First-principles data

- bare Cu(111), ordered monolayer of the thiol C11H22S (R-SH → RS* + ½ H2, R = undec-10-enyl), 5.21 molecules per nm², 2 per cell: rev-vdW-DF2 (remark: not checked against measurements) work function of the bare surface 5.07 eV